Computed values

## ordered Ge$_{1.5}$Sn$_{1.5}$N$_4$ [C2]
PET-MAD-S 1.6 (machine-learned potential) results
volume: 13.1 Å³ per atom

## ZrSi3O8 [P2/m]
PBE results
volume: 9.2 Å³ per atom